Simulation summary

* Cu in Fm-3m, F-P complex formed by replacing two Cu atoms with one F and one P, 108-site supercell: r2SCAN meta-GGA (remark: not checked against measurements; the two sharing one site, which wasn't tried, may be lower; only an order of magnitude, with no vibrational entropy) log10 of the equilibrium association constant K = [XY]/([X][Y]) in dilute solution at 100 °C (pair and free-solute concentrations per host atom) 3.9, log10 of the equilibrium association constant K = [XY]/([X][Y]) in dilute solution at 400 °C (pair and free-solute concentrations per host atom) 2.1